LiNbO3-type ZnTiO3 in R3c, #161, +1.6% axial strain along [1-100] at fixed cross-section
functional: DFT (r2SCAN)
mean nearest-neighbour (NN) spacing: 1.892 Å
d_min(O–first shell): 1.856 Å
d_max from O to its first coordination shell: 2.268 Å

Ag2GaBSSe3 in P1, #1, +2% (001) biaxial strain, out-of-plane dimension fixed
functional: DFT (r2SCAN)
mean nearest-neighbour (NN) spacing: 2.214 Å
d_min(Ag–first shell): 2.533 Å
d_max from Ag to its first coordination shell: 2.802 Å

Cd3Hg3Se2Te4 in Cm, +2.4% uniaxial strain along [010], other dimensions held
functional: DFT (r2SCAN)
mean nearest-neighbour (NN) spacing: 2.764 Å
d_min(Se–first shell): 2.680 Å
d_max from Se to its first coordination shell: 2.735 Å

SrCaZnGa in F-43m, on the lattice of SrCaMgGa
functional: DFT-PBEsol
mean nearest-neighbour (NN) spacing: 3.330 Å
mean bond length between the Zn site and its 8 nearest neighbours: 3.330 Å

Ir2Si in I4/mmm, #139, keeping the Pt2Si lattice
functional: DFT (r2SCAN)
mean nearest-neighbour (NN) spacing: 2.471 Å
mean bond length between the Ir site and its 10 nearest neighbours: 2.700 Å

BN in F-43m, +2.25% shear strain between [110] and [001]
functional: DFT (r2SCAN)
mean nearest-neighbour (NN) spacing: 1.549 Å
d_min(N–first shell): 1.549 Å
d_max from N to its first coordination shell: 1.581 Å

Pd2CuSn2 in P-3m1, #164, keeping the Pd2AgSn2 lattice
functional: DFT (r2SCAN)
mean nearest-neighbour (NN) spacing: 2.712 Å
mean bond length between the Cu site and its 6 nearest neighbours: 2.781 Å

ordered Ag2AuTa0.5Nb0.5S4 in P-4m2, #115, -3% (001) biaxial strain, out-of-plane dimension fixed
functional: hybrid DFT (HSE06)
mean nearest-neighbour (NN) spacing: 2.396 Å
d_min(S–first shell): 2.329 Å
d_max from S to its first coordination shell: 2.522 Å

MgZr4Ag in P4/mmm, on the lattice of MgZr4Cu
functional: DFT (r2SCAN)
mean nearest-neighbour (NN) spacing: 3.048 Å
mean bond length between the Ag site and its 12 nearest neighbours: 3.039 Å

Cd2GeSiP4 in I-4, on the lattice of Cd2GeSiAs4
functional: DFT (r2SCAN)
mean nearest-neighbour (NN) spacing: 2.432 Å
mean bond length between the P site and its 4 nearest neighbours: 2.530 Å

ordered PbGe0.25Sn0.75 in Amm2, #38, -2.4% (010) biaxial strain, out-of-plane dimension fixed
functional: DFT (r2SCAN)
mean nearest-neighbour (NN) spacing: 2.779 Å
d_min(Pb–first shell): 2.761 Å
d_max from Pb to its first coordination shell: 2.950 Å

scheelite-type LuVO4 in I41/a, +4.5% shear strain between [100] and [001]
functional: DFT (r2SCAN)
mean nearest-neighbour (NN) spacing: 1.814 Å
d_min(V–first shell): 1.719 Å
d_max from V to its first coordination shell: 1.731 Å